First-principles data

## Ga1 O5 Sr1 Ta1 in C2/c, +0.75% uniaxial strain along [010]
r2SCAN meta-GGA results
electron effective mass: 0.71 m₀

## Hg2 Mg1 O3 in Cmc2_1
rMS-RPBEl results
E_f: -0.84 eV atom⁻¹

## N (elemental nitrogen) in R-3c
rev-vdW-DF2 results
cell volume per atom: 20.4 Å^3/atom

## CO2 (carbon dioxide) in P4_2/mnm, at 1 GPa
DFT-LDA results
wavenumber of the lowest-lying optical phonon at the Brillouin zone centre (negative if imaginary): 136.9 1/cm